Task: estimate the vdW-DF2 result for Hf2VS2Se4 (Cm, no. 8) (-1% biaxial strain in the (001) plane).
Answer: total magnetic moment per atom 0.1 μ_B/atom

Q: What does DFT (LDA) give for AgCuGa2Te3Se (Pc) (remark: doubtful: it includes the strain energy of another functional's geometry)?
A: The energy per atom referenced to the P1-ordered phase with 67% unlike pairs is 29.44 meV per atom.

Task: estimate the PET-OMat-S (machine-learned potential) result for BaPt4Ag (F-43m).
Answer: heat of formation -0.4 eV/atom

Q: What does DFT-HSE06 give for Ba2MoWO8 (I-4, no. 82) (remark: doubtful)?
A: The conduction-band effective mass is 1.75 m_0.

Task: estimate the SOGGA result for BeHg4Se5 (I-4) (+1.6% biaxial strain in the (100) plane).
Answer: V/N 26 A^3/atom

Task: estimate the DFT-PBEsol result for ScMnTiSi2 (C2/m, no. 12).
Answer: V/N 15 A^3/atom

Q: What does DFT-HSE06 give for CdHgZn3Se5 (R3m, no. 160)?
A: The computed direct gap Eg,dir is 1.124 eV.

Task: estimate the MACE-MPA-0 (machine-learned potential) result for Sc6FeAg2 (Amm2, no. 38) (-0.8% biaxial strain in the (010) plane).
Answer: V/N 21 A^3/atom

Task: estimate the DFT-HSE06 result for Fe2NiPtGe8 (Immm, no. 71).
Answer: DOS near EF (about ±0.4 eV) 0.156 states/eV per atom, spin polarization around the Fermi energy 38.15 % and largest on-site spin moment 1.562 μ_B

Task: estimate the DFT-HSE06 result for CoCuO4 (I41md, no. 109) (at 8 GPa).
Answer: computed E_gap 0.0 eV

Q: What does r2SCAN+D3(BJ) give for α-nitrogen (N) (-3.6% uniaxial strain along [110], other dimensions held)?
A: The conduction-band effective mass is 1.58 m_0.

Q: What does DFT-PBEsol give for SbAlBP3 (Imm2, no. 44)?
A: The DOS near EF (about ±0.2 eV) is 0.222 states/eV per atom.

Q: What does DFT (LDA) give for BaNbSb2 (R-3m, no. 166)?
A: The DOS near EF (about ±0.2 eV) is 0.847 states/eV per atom and the average vF is 2.602 10⁵ m/s.

Q: What does rev-vdW-DF2 give for AuCN (R3m, no. 160)?
A: The conduction-band effective mass is 0.45 m_0.

Q: What does DFT-r2SCAN give for Cs3RhCl6 (R-3, no. 148)?
A: The computed direct gap Eg,dir is 2.257 eV.

Task: estimate the DFT-HSE06 result for SrMgSn2Se4 (Cmmm, no. 65) (+3% biaxial strain in the (100) plane, other dimensions held).
Answer: computed E_gap 0.0 eV